Calculated properties

- thermal-mode ALD Rh on Rh(111) (precursor: RhF₆, co-reactant: CH₃OH), doses: 10 Pa for 2 s then 100 Pa for 10 s, with 5 s purges: a mean-field microkinetic model on optB88-vdW//rev-vdW-DF2 (worse than guessing on published processes) (remark: this model missed its lab check; saturation is unsure, as dense layers rebuild the surface; self-limited growth; not yet steady) net growth per cycle (GPC) of Rh at 300 °C 0.33 atoms/nm²